Computed values

Calculations on Sc<sub>2</sub>GaAlO<sub>6</sub> [R3, rhombohedral] with SevenNet-0+D3(BJ) (machine-learned potential) yield a lowest optical-branch frequency at the BZ center (negative for an imaginary mode) of 177.7 cm^-1.
Calculations on wurtzite-derived MgGeN<sub>2</sub> with PBEsol yield a lowest optical-branch frequency at the BZ center (negative for an imaginary mode) of 159.9 cm^-1, an average electronic part of the relative permittivity of 4.993 and a polarization-averaged long-wavelength refractive index of 2.235.
With PBE+D3(BJ), we obtain for HfZrS2Se2 [P-3m1] (+2% uniaxial strain along [1-100]) a lowest optical-branch frequency at the BZ center (negative for an imaginary mode) of 28.09 cm^-1.
With PET-OMat-S (machine-learned potential), we obtain for Pd6Ge2Si [P-6] a lowest optical-branch frequency at the BZ center (negative for an imaginary mode) of 32.12 cm^-1.
With PBEsol, we obtain for SrZn<sub>2</sub>Ag [P4/mmm, tetragonal] a lowest optical-branch frequency at the BZ center (negative for an imaginary mode) of 87.89 cm^-1.
Calculations on MoTiN<sub>2</sub> [P4/mmm, tetragonal] with MACE-MPA-0 (machine-learned potential) yield a lowest optical-branch frequency at the BZ center (negative for an imaginary mode) of -162.5 cm^-1.
With PBE, we obtain for InAl<sub>2</sub>N<sub>3</sub> [Immm, orthorhombic] a lowest optical-branch frequency at the BZ center (negative for an imaginary mode) of -99.92 cm^-1.
Calculations on InGa2As3 [I-4m2] (-1.6% biaxial strain in the (001) plane) with GFN1-xTB (tight binding) yield a lowest optical-branch frequency at the BZ center (negative for an imaginary mode) of 31.12 cm^-1.
Calculations on Ga<sub>5</sub>AlAs<sub>3</sub>Sb<sub>3</sub> [P3m1, trigonal] with MACE-MPA-0 (machine-learned potential) yield a lowest optical-branch frequency at the BZ center (negative for an imaginary mode) of 29.97 cm^-1.
Calculations on 2H-Si (+1.6% uniaxial strain along [0001]) with r2SCAN yield a lowest optical-branch frequency at the BZ center (negative for an imaginary mode) of 115.9 cm^-1.
Calculations on rhombohedral GeSe (-1% biaxial strain in the (0001) plane) with PBEsol yield a lowest optical-branch frequency at the BZ center (negative for an imaginary mode) of 82.94 cm^-1.
With LDA, we obtain for CsKTe [F-43m, cubic] a lowest optical-branch frequency at the BZ center (negative for an imaginary mode) of 81.83 cm^-1.
With MEAM (force field), we obtain for CoFe [P-6m2, hexagonal] a lowest optical-branch frequency at the BZ center (negative for an imaginary mode) of 149.7 cm^-1.
With PBEsol, we obtain for alpha-AlF<sub>3</sub> (+3% biaxial strain in the (0001) plane, other dimensions held) a lowest optical-branch frequency at the BZ center (negative for an imaginary mode) of 19.79 cm^-1, an average electronic part of the relative permittivity of 1.924, a polarization-averaged long-wavelength refractive index of 1.387 and a birefringence n<sub>∥</sub> − n<sub>⊥</sub> relative to the optic axis of -0.004. When unstrained AlF3 (R-3c) is measured, the refractive index is 1.38 (at 589 nm).
Calculations on TiNbSi<sub>2</sub> [Immm, orthorhombic] with PBEsol yield a lowest optical-branch frequency at the BZ center (negative for an imaginary mode) of 71.45 cm^-1.
Calculations on Ti3MoCo2 [Fmm2] with SevenNet-0 (machine-learned potential) yield a lowest optical-branch frequency at the BZ center (negative for an imaginary mode) of 73.87 cm^-1.
Calculations on LiPtO<sub>6</sub>Cl [P312, trigonal] with PET-OMAD-S (machine-learned potential) yield a lowest optical-branch frequency at the BZ center (negative for an imaginary mode) of 104.8 cm^-1.
Calculations on CsPtGe<sub>3</sub> [I4mm, tetragonal] with PET-OMat-S (machine-learned potential) yield a lowest optical-branch frequency at the BZ center (negative for an imaginary mode) of 84.54 cm^-1.
With PET-OMat-S (machine-learned potential), we obtain for Sn<sub>2</sub>CSi<sub>5</sub> [Cmm2, orthorhombic] a lowest optical-branch frequency at the BZ center (negative for an imaginary mode) of 71.14 cm^-1.
Calculations on theta-Al<sub>2</sub>O<sub>3</sub> [C2/m, monoclinic] (+0.5% uniaxial strain along [010]) with PET-OMAD-S (machine-learned potential) yield a lowest optical-branch frequency at the BZ center (negative for an imaginary mode) of 193.0 cm^-1.
With SevenNet-0+D3(BJ) (machine-learned potential), we obtain for LiAuTa2O6 [R3] a lowest optical-branch frequency at the BZ center (negative for an imaginary mode) of 37.56 cm^-1.
Calculations on BaSnTi2O6 [I4mm] with MACE-MPA-0+D3(BJ) (machine-learned potential) (remark: doubtful: it relaxed to a cell whose proportions differ from the given one's by over 8%) yield a lowest optical-branch frequency at the BZ center (negative for an imaginary mode) of 99.75 cm^-1.
Calculations on ordered Sn<sub>0.5</sub>Si<sub>0.5</sub>O<sub>2</sub> [I-4, tetragonal] with PBE yield a lowest optical-branch frequency at the BZ center (negative for an imaginary mode) of 116.5 cm^-1 and an average electronic part of the relative permittivity of 2.613.
With PET-OMat-S+D3(BJ) (machine-learned potential), we obtain for AlTaCl8 [P2] a lowest optical-branch frequency at the BZ center (negative for an imaginary mode) of 50.49 cm^-1.